Calculated properties

isolated Ag adatom on Ta(110) under 1.5% biaxial tensile strain by transition-state theory on RPBE with r²SCAN+rVV10's prefactor (remark: not checked against measurements) => per-path rate constant for hopping in the lowest-barrier direction at 25 °C 8.6e+07 s⁻¹, per-path rate constant for hopping in the lowest-barrier direction at 100 °C 5.6e+08 s⁻¹, per-path rate constant for hopping in the lowest-barrier direction at 250 °C 4.8e+09 s⁻¹, per-path rate constant for hopping in the lowest-barrier direction at 400 °C 1.6e+10 s⁻¹